Formula & Space group & Method & Average distance between S and its 3 nearest neighbours [Å] & Average distance between Se and its 3 nearest neighbours [Å] \\
\hline
Sb$_4$Se$_3$S$_3$ & Cm, No. 8 & PBE+D3(BJ) & 2.737 & 2.837 \\